First-principles data

Compound	Symmetry	Case	Functional	Remark	Result
TlI₃(010) surface	Pnma, orthorhombic	12.4 Å film	PBEsol	-	surface energy per unit area 0.07 J/m2
ordered WSi₁.₅Ge₀.₅(010) surface	Amm2, orthorhombic	6.9 Å film	optB88-vdW	doubtful	mean density of states in a window of roughly ±0.2 eV centred on EF 0.638 states/eV per atom
Y₂RuNi(110) surface	Fm3̄m, cubic	7.1 Å film	r2SCAN	-	surface energy per unit area 1.49 J/m2
WAl₅	P6₃22, hexagonal	Sb_Al (site 1 of 3), 1 in 30	vdW-DF-C09	-	mean density of states in a window of roughly ±0.4 eV centred on EF 0.244 states/eV per atom